Computed values

L12 LuAl3 (Pm-3m) was studied in PBEsol, fully quasi-harmonic, where its full-QHA α_V/3 at 300 K (PBEsol) equals 14.6 ppm/K.